rev-vdW-DF2 gives a (110)-oriented CsBH4 surface (F-43m) (12.8 Å thick layer) an ionisation energy of 6.31 eV. r²SCAN predicts that the (010) surface of Cs2BaI4 (C2/m) (10.1 Å film) has an ionisation energy of 5.86 eV.